DFT results

r2SCAN meta-GGA gives ZnCuNi<sub>14</sub> [Amm2] an atomic volume of 10.7 Å³/atom.
r2SCAN meta-GGA predicts that SnZn<sub>5</sub>Ni<sub>6</sub> [Cmmm] has a principal EFG component V<sub>zz</sub> at the Sn site of -5.80 ×10²¹ V/m² and an asymmetry parameter η of the Sn EFG tensor of 0.05.
r2SCAN meta-GGA predicts that GaMn<sub>3</sub>Nb<sub>2</sub> [C2] has a stiffness coefficient c<sub>11</sub> of 237 GPa, a stiffness coefficient c<sub>12</sub> of 60.5 GPa, a stiffness coefficient c<sub>13</sub> of 50.5 GPa, a stiffness coefficient c<sub>22</sub> of 244 GPa, a stiffness coefficient c<sub>23</sub> of 61.2 GPa and a stiffness coefficient c<sub>33</sub> of 277 GPa.
r2SCAN+U predicts that Co<sub>3</sub>VP<sub>4</sub>O<sub>16</sub> [Pm] has a bulk modulus B<sub>0</sub> of 67 GPa.
r2SCAN meta-GGA predicts that TaTiYO<sub>6</sub> [P2<sub>1</sub>/c] has an E<sub>coh</sub> (SOC) of 7.18 eV per atom.
r2SCAN+U gives Sm2Co(SO4)2(TeO3)2 [P-1] a Sm 5d orbital occupancy per atom of 1.1, an occupied Sm 5d band centre relative to the VBM of -4.06 eV, a Co 3d orbital occupancy per atom of 7.2, an occupied Co 3d band centre relative to the VBM of -2.26 eV, a Te 5s orbital occupancy per atom of 1.3 and an occupied Te 5s band centre relative to the VBM of -8.34 eV.
r2SCAN+rVV10 predicts that Cu<sub>3</sub>Cs<sub>3</sub>P<sub>2</sub> [R-3m] has a principal EFG component V<sub>zz</sub> at the Cu site of -10.9 ×10²¹ V/m², an asymmetry parameter η of the Cu EFG tensor of 0.09, a magnitude of C<sub>Q</sub>(Cu) of 57.9 MHz, a highest nuclear quadrupole resonance frequency of copper of 29.0 MHz, a principal EFG component V<sub>zz</sub> at the P site of -0.021 ×10²¹ V/m² and an asymmetry parameter η of the P EFG tensor of 0.00.
r2SCAN meta-GGA predicts that Ga<sub>3</sub>Cu<sub>3</sub>SiSe<sub>8</sub> [P-4] has an average electron effective mass of 0.16 m0.
r2SCAN meta-GGA predicts that K4CaPu3O12 [Im-3m] has an atomic volume of 15.4 Å³/atom.
r2SCAN meta-GGA predicts that GaCuMgLa [F-43m] has a stiffness coefficient c<sub>11</sub> of 96.2 GPa, a stiffness coefficient c<sub>12</sub> of 45.2 GPa and a stiffness coefficient c<sub>44</sub> of 28.9 GPa.
HSE06 hybrid DFT predicts that ThGaKCl<sub>6</sub> [P-31c] has a computed band-gap energy of 4.64 eV.
r2SCAN meta-GGA gives PuInK<sub>2</sub>F<sub>8</sub> [I-4m2] a conduction-band density-of-states effective mass of 18 m0, a N<sub>c</sub> at 300 K of 1.9e+21 cm^-3, an energy separation to the next conduction band of the same spin of 0.02 eV, an energy of the opposite-spin conduction band minimum above the CBM of 0.06 eV, a valence-band density-of-states effective mass of 25 m0 and a N<sub>v</sub> at 300 K of 3.2e+21 cm^-3.